Simulation summary

1. Ba2InAsS5 [Cmc21], holes: HSE06 + spin-orbit coupling max. power factor/τ (T = 300 K) 12 ×10¹⁰ W/(m K² s), max. power factor/τ (T = 600 K) 22 ×10¹⁰ W/(m K² s), max. power factor/τ (T = 900 K) 27 ×10¹⁰ W/(m K² s)